First-principles data

## B-doped Si3Ge (P-4m2, 3.12% of Ge sites substituted, 3.8×10²⁰ cm⁻³), atomically ordered alloy, neutral dopants on a regular lattice, r2SCAN cell of the dopant-free crystal, SOC off
HSE06 on r2SCAN geometries results
remark: not checked against measurements
distance of E_F below the VB edge: 0.183 eV
depth of E_F below the CB edge: 1.073 eV

## Mg in place of one Co atom 4.0 Å below the ferromagnetic Co(0001) surface
rev-vdW-DF2 results
remark: this method missed its lab check on pure metals
ΔE for host + Mg(s) → host with Mg replacing one Co + Co(s, ferromagnetic): 0.73 eV

## Si–N bond-breaking step in wet etching of silicon nitride by aqueous F⁻ (Si(NH2)-NH at one corner of a Si4(NH)6 cage cluster, H at the others), plus 3 explicit H2O, etchant conc. 1 M, proceeding associatively
ωB97M-V/SMD//B3LYP-D4 results
remark: this method missed its lab check; the change with temperature is unreliable; ωB97M-V's Si-N barriers are far below those from measured etch rates
Gibbs free energy barrier at 80 °C (largest rise from the reactants or any preceding minimum): 67.7 kJ/mol
log10 of the reaction rate per bond in 1/s from the Eyring equation at 80 °C with 1 M etchant: 2.9

## BF3 adsorbed on the Mo(321) surface
rev-vdW-DF2 results
change in zero-point vibrational energy (ZPVE) upon adsorption: -0.03 eV
net QTAIM charge on the adsorbate: -0.82 e
work-function difference between the surface with and without the adsorbate, one adsorbate per 1.11 nm²: 0.31 eV
harmonic ν_max of the adsorbate: 1040 cm^-1

## hydrogen-terminated germanium (100) 2×1 surface with one hydrogen atom on every dimer atom, ordered monolayer of the alkene C20H40 (Ge-H* + R-CH=CH2 → Ge-CH2CH2R*, R = octadecyl), 3.13 molecules/nm², 1 per cell
BEEF-vdW on rev-vdW-DF2 geometries results
remark: this kind of calculation missed its lab check; such changes were mostly too negative
Φ_coated − Φ_uncoated (step in E_vac at zero band bending): -0.70 eV

## gaseous HfMe2, name: dimethylhafnium
ωB97X-D3(BJ) results
energy of zero-point vibrations: 1.806 eV

## non-crystalline SiO2 carrying 4.1 Si-CH3 terminations per nm² of surface, C atom (in C2H4O; bonded to H, O and C, and to C of the surface) of reacted MeCHO (turned into C3H7O (with CH3 from the slab, on Si)), θ = 0.69 nm⁻²
r2SCAN on r2SCAN+rVV10 geometries results
remark: one small patch, and a learned potential made the glass; other products may be lower
net Bader charge of the carbon atom in the ground state: 0.52 e
final-state partial charge on C from Bader analysis, including the charge of the core hole: -0.56 e
adsorbate Bader electron gain in the core-hole state (overstates charge transfer): 0.64

## wz-AlN with a cation-site Yb concentration of 25%, relaxed lattice parameters and positions (zero stress), one Al36Yb12N48 SQS, no configurational averaging
PBEsol results
remark: the same calculation in r2SCAN+rVV10 missed its lab check
ordinary component of the high-frequency dielectric tensor, E ⊥ c: 5.27
ε_zz^∞ (z ∥ c): 5.46

## α-SnO (P4/nmm), H on O's site
HSE06 + a hydrogenic model with r2SCAN's band mass results
remark: an unsure finite-size correction; this method missed its lab check
trap level E_t − E_v (0/+): 0.33 eV
donor ionization energy (0/+): 0.01 eV

## gas-phase reaction Hf(MeCp)2(CH3)2 + cyclo[NHSiH2NHSiH2] → Hf(cyclo[NSiH2NHSiH2])(MeCp)2(CH3) + CH4, second reactant: a molecular model of a silazane ring of two Si; surface modeled: silicon nitride
transition-state theory with Eckart tunneling on PW6B95-D3(BJ)//ωB97X-D3(BJ) results
remark: not checked against measurements; a structure keeps a stray imaginary mode
common logarithm of the high-pressure limiting rate coefficient in cm³ molecule⁻¹ s⁻¹ at 100 °C: -22.0
common logarithm of the high-pressure limiting rate coefficient in cm³ molecule⁻¹ s⁻¹ at 200 °C: -21.0
common logarithm of the high-pressure limiting rate coefficient in cm³ molecule⁻¹ s⁻¹ at 300 °C: -20.3
common logarithm of the high-pressure limiting rate coefficient in cm³ molecule⁻¹ s⁻¹ at 400 °C: -19.7

## low-density a-InGaZnO4 model with ρ = 4.75 g·cm⁻³, O atom (bonded to 1 In, 2 Ga and 1 Zn; 3.84 Å from the defect) at interstitial H (charge -1; as a hydroxyl; nearest metals Ga at 2.5 Å, Zn at 2.7 Å, In at 2.8 Å, In at 3.1 Å and In at 3.1 Å)
LAK on r2SCAN geometries results
remark: such values missed their lab check; a learned potential made the glass; metals trap two of the electrons, and in HSE06 such forms are almost never as stable as charge +1; includes a lasting rearrangement of the glass
electric quadrupole coupling constant C_Q of the O-17 nucleus: -3.25 MHz

## the reaction AlHI* → AlH* + I* on Cu(111)
optB88-vdW//rev-vdW-DF2 results
remark: this method puts whole depositions too far uphill; an adsorbate has partly split
energy change of the surface reaction, each species adsorbed on its own: -0.03 eV

## cluster of 3 Cu atoms on the clean β-Mo2N(001) surface, most stable structure located, not reacted with the substrate
r2SCAN+rVV10 results
remark: this method missed its lab check; a much lower form may have been missed; the slab's magnetism may be an artefact; a cluster changed between flat and heaped in this method
energy per atom to break the cluster up completely into isolated adatoms on the surface: 0.06 eV
detachment energy of one atom to an isolated adatom: 0.56 eV
E/atom above the bulk metal: 0.54 eV
per-atom atomization energy of the supported cluster, to free atoms and the bare surface: 3.60 eV

## amorphous ternary oxide containing indium and gallium in a mole ratio of 1 to 1, O atom (bonded to 4 In; 2.64 Å from the defect) at interstitial H (charge -1; as a hydroxyl; nearest metals In at 2.4 Å, In at 2.5 Å, Ga at 2.8 Å, In at 2.9 Å and In at 3.0 Å)
r²SCAN results
remark: such values missed their lab check; a learned potential made the glass; it may ionize in a larger cell; metals trap two of the electrons, and in HSE06 such forms are almost never as stable as charge +1; includes a lasting rearrangement of the glass
electric quadrupole coupling constant C_Q of the O-17 nucleus: 3.57 MHz
quadrupole asymmetry parameter η: 0.34

## amorphous Si3N4 with 4.3 NH2 and 4.3 NH per nm², Mo(CO)6 adsorbed on a full inhibitor layer of butanoic acid (bound by nPrCOOH + NH2* → C4H7O2* + NH3; 4.3 per nm²), less one molecule per cell,, 1.16 nm² cell, gas at 10 Pa
transition-state theory on r2SCAN+rVV10 results
remark: not checked against measurements; one patch of a glass that a learned potential made; the slab has a lower form; with estimated vibrations
log10 of the fractional coverage of physisorbed or chemisorbed intact molecules in equilibrium with the gas at 250 °C, not counting reactions: -7.1

## reaction Mo(CF3)Cl5(g) → MoCl5(g) + CF3(g)
B2GP-PLYP-D3(BJ)//ωB97X-D3(BJ) results
remark: not checked against measurements
energy required to break the bond at T = 0 K: 0.60 eV

## gas-phase electron-impact dissociative ionization MoO2(OH) + e⁻ → OH⁺ + MoO2 + 2e⁻
ωB97M-V//ωB97X-D3(BJ) results
remark: not checked against measurements
thermodynamic energy threshold E_thr at 0 K: 17.83 eV

## MoSi2 (I4/mmm), randomly placed Ge atoms on Si sites, 5.8 per 100 lattice sites, or 9% of the Si sites
PBEsol results
root mean square deviation (RMSD) of atomic positions from the lattice sites: 0.02 Å
largest principal strain against the perfect crystal at equal volume (in any cell, uncertain by up to 2 points): 0.1 %

## Ia-3 phase of In2O3 in which molybdenum substitutes for 6.25% of the indium atoms (1.9×10²¹ dopants per cm³), neutral dopants periodically arranged on sites of symmetry -3 with 6-fold oxygen coordination, undoped lattice constants from r2SCAN, SOC omitted
HSE06 on r2SCAN geometries results
remark: not checked against measurements; another form is close in energy, and other methods may prefer it
calculated average energy above E_v of the dopant-induced gap band in the majority-spin channel: 2.46 eV
calculated lower edge of the majority-spin in-gap impurity band relative to the VBM: 2.36 eV
calculated top of the majority-spin in-gap impurity band relative to the VBM: 2.51 eV
occupancy of the majority-spin in-gap impurity band: 100 %
Mo-projected weight of the in-gap impurity band (majority spin): 78 %
total projected weight on Mo's neighbors of the in-gap impurity states in the majority spin channel: 11 %

## zinc blende Ga0.75Sc0.25N doped with 2.08% Y on the cation sites, relaxed lattice parameters and positions (zero stress), one Ga35Sc12YN48 SQS, no configurational averaging
LDA results
remark: not checked against measurements
energy referenced to the wurtzite polymorph: 53.7 meV per formula unit

## polar orthorhombic (Pca21) HfO2 with Al on 12.5% of the cation sites, Si on 6.25% of the cation sites and compensating vacancies on 3.12% of the O sites, stress-free, one quasi-random Hf26Al4Si2O62 cell, single domain, axis 1 the long one and 3 along the polarization as counted from fluorite
HSE06 results
remark: not checked against measurements; the polar phase is strongly distorted
piezoelectric tensor component e33: -1.53 C/m2
piezoelectric tensor component e31: -1.65 C/m2
piezoelectric tensor component e32: -1.35 C/m2
piezoelectric tensor component e15: -0.61 C/m2
piezoelectric tensor component e24: 0.62 C/m2

## Ta(NMe2)5 adsorbed on Si(100)-(2×1), with one NH2 and one H on each dimer, and every NH2 on the same side of the row, non-dissociative adsorption, θ = 0.85 nm⁻²
rev-vdW-DF2//r2SCAN+rVV10 results
remark: not checked against measurements
adsorption energy, defined as E(adsorbate/surface) − E(surface) − E(free adsorbate): -0.62 eV

## vacuum-separated Hf0.5Zr0.5O2 (101) slab containing 5 cation planes and constructed from the tetragonal structure (space group P42/nmc), 3.6 × 3.6 × 5.2 Å cell setting, Hf/Zr ordered in alternate layers, substitutional NH on 4 O site(s) per 45 Å² of each surface
LDA on r2SCAN+rVV10 geometries results
remark: not checked against measurements; sensitive to the arrangement of H
magnitude of the vacuum potential step across the slab: 0.03 eV

## scission of SiClF* into SiCl* and F* on the (100) face of the δ phase of Ni2Si terminated by Ni (axes b < a < c)
harmonic transition-state theory on RPBE//rev-vdW-DF2 results
200 °C forward rate constant, log10(k/s⁻¹): 2.4
300 °C forward rate constant, log10(k/s⁻¹): 4.2
400 °C forward rate constant, log10(k/s⁻¹): 5.5
log10 of the reverse rate coefficient in s⁻¹ per surface site at 300 °C, for unit coverages of the reacting species: 6.5